| crystal | system | theory | remark | result |
|---|---|---|---|---|
| silicon dangling bond back-bonded to three nitrogen atoms near the interface of Si₃N₄ on polar Al₀.₂₅Ga₀.₇₅N faces | 1.0 Å into the amorphous Si3N4 from interface 2, the N face, (000-1), of Al0.25Ga0.75N against Si3N4, total charge 0, reaction: Si-H → bare Si + H on a nearby anion | RPBE | one path at one site in one model; a route with other bond changes is lower; not checked against measurements | barrier for the forward reaction 2.68 eV; reverse reaction barrier 1.35 eV |
| Si₀.₇₅Ge₀.₂₅(001)/SiO₂ interface with Si₀.₇₅Ge₀.₂₅ pseudomorphically strained to Si | Si dangling bond (backed by two Si and one Ge, a centre of the Pb family) near the interface, 0.9 Å into the Si0.75Ge0.25 from interface 1, total charge 0, reaction: Si-H + H′2 → Si-H′ + HH′ | r2SCAN | one path at one site in one model; the same calculation in HSE06 missed its lab check | barrier for the forward reaction 2.50 eV; reverse reaction barrier 2.40 eV; EFS − EIS 0.10 eV |
| a Si dangling bond (backed by two O and one Si) near the interface of SiO2 on Si(001) (model 2) | 0.9 Å into the amorphous SiO2 from interface 1, total charge +1, reaction: Si-H + H on an anion → bare Si + H2 | r2SCAN | one path at one site in one model; the bonds that change differ from those named; the reactants have a lower arrangement; the same calculation in HSE06 missed its lab check | barrier for the forward reaction 0.26 eV |
| C₃≡Si• centre near the nitrided SiO₂/4H-SiC interfaces on the polar faces | 0.7 Å into the 4H-SiC from interface 1, the Si face, (0001), of 4H-SiC against nitrided SiO2, total charge +1, reaction: Si-H + H on an anion → bare Si + H2 | HSE06 | one path at one site in one model; this method missed its lab check | barrier for the forward reaction 1.16 eV; reverse reaction barrier 0.09 eV; EFS − EIS 1.08 eV |
| an O vacancy near the interface of amorphous Al2O3 on amorphous SiO2 | 0.6 Å into the amorphous Al2O3 from interface 1, total charge +2, reaction: H in the O vacancy + H on a nearby anion → the vacancy + H2 | HSE06 | one path at one site in one model; the H2 is bound to the site; not checked against measurements | barrier for the forward reaction 1.13 eV; reverse reaction barrier 0.19 eV; EFS − EIS 0.94 eV |
| an O vacancy near the interface of amorphous HfO2 on amorphous SiO2 (model 2) | 1.0 Å into the amorphous HfO2 from interface 1, total charge +1, reaction: H in the O vacancy → the vacancy + H on a nearby anion | r2SCAN | one path at one site in one model; not checked against measurements | barrier for the forward reaction 2.51 eV; reverse reaction barrier 0.10 eV; EFS − EIS 2.41 eV |
| V_O near the a-HfO₂/a-InGa₃Zn₂O₈ interface | 0.9 Å into the amorphous HfO2 from interface 2, total charge +2, reaction: H in the O vacancy + H on a nearby anion → the vacancy + H2 | r2SCAN | one path at one site in one model; not checked against measurements | barrier for the forward reaction 1.48 eV; reverse reaction barrier 0.38 eV; EFS − EIS 1.10 eV |
| Si_2O≡Si• defect near the interface of the La-doped HfO₂/SiO₂/Si(001) stack | 0.4 Å into the Si from interface 4, the lower (001) face of Si against SiO2, total charge 0, reaction: Si• + H2 → Si-H + H | LC-ωPBE | one path at one site in one model; the released atom ends up bonded, not free; the same calculation in HSE06 missed its lab check | barrier for the forward reaction 1.03 eV; reverse reaction barrier 1.74 eV; EFS − EIS -0.71 eV |
| O vacancy near the interface of a SiO₂ layer on the polar faces of GaN | 1.2 Å into the amorphous SiO2 from interface 1, the Ga face, (0001), of GaN against SiO2, total charge +1, reaction: H in the O vacancy → the vacancy + H on a nearby anion | HISS | one path at one site in one model; not checked against measurements | barrier for the forward reaction 2.70 eV |
| twofold-coordinated N with a dangling bond (bonded to two Si) near Si₃N₄/GaN interfaces on polar GaN faces | 3.3 Å into the amorphous Si3N4 from interface 2, the N face, (000-1), of GaN against Si3N4, total charge 0, reaction: N• + H2 → N-H + H | HISS | one path at one site in one model; the released atom ends up bonded, not free; more than one step, with one saddle converged; not checked against measurements | barrier for the forward reaction 0.55 eV |
| a regular O atom near the interface of amorphous HfO2 on amorphous In2O3 | 3.7 Å into the amorphous In2O3 from interface 1, total charge +1, reaction: O-H → H on another O, sought towards the channel's middle | HSE06 | one path at one site in one model; not checked against measurements | barrier for the forward reaction 0.14 eV; reverse reaction barrier 0.57 eV; EFS − EIS -0.43 eV |
| a Ge dangling bond (backed by three Ge) near the interface of Al2O3 on Ge(001) | 0.6 Å into the Ge from interface 2, the lower (001) face of Ge against Al2O3, total charge 0, reaction: Ge• + H2O → Ge-OH + H | LC-ωPBE | one path at one site in one model; the bonds that change differ from those named; the released atom ends up bonded, not free; not checked against measurements | barrier for the forward reaction 0.20 eV |
| an O vacancy near the interface of amorphous Al2O3 on amorphous InGa3Zn2O8 | 2.6 Å into the amorphous InGa3Zn2O8 from interface 1, total charge 0, reaction: the O vacancy + H2 → 2 H on its cations | RPBE | one path at one site in one model; not checked against measurements | barrier for the forward reaction 1.13 eV; reverse reaction barrier 0.94 eV; EFS − EIS 0.19 eV |
| near-interface regular oxygen atom, a-Al₂O₃ on a-InGaZnO₄ | 3.1 Å into the amorphous Al2O3 from interface 2, total charge +1, reaction: O-H → H on another O, sought towards the channel's middle | r2SCAN | one path at one site in one model; may include a change elsewhere in the stack; an end point may not be fully relaxed; not checked against measurements | barrier for the forward reaction 0.09 eV |
| near-interface regular oxygen atom, a-HfO₂ on a-InGaZn₄O₇ | 0.6 Å into the amorphous InGaZn4O7 from interface 1, total charge +1, reaction: O-H → H on another O, sought towards the channel's middle | r2SCAN | one path at one site in one model; not checked against measurements | barrier for the forward reaction 0.09 eV; reverse reaction barrier 0.14 eV; EFS − EIS -0.05 eV |
| normal In-O bond near the interface of a-SiO₂ on a-InGaZnO₄ | 1.8 Å into the amorphous InGaZnO4 from interface 1, total charge 0, reaction: among the atoms of In-O + HF, a step that breaks In-O, In-O, Zn-O, Zn-F, Zn-O and O-H and forms In-O, In-F, Zn-O, Zn-O and O-H | HSE06 | one path at one site in one model; a more direct path may be much lower; may include a change elsewhere in the stack; not checked against measurements | barrier for the forward reaction 1.04 eV; reverse reaction barrier 1.18 eV |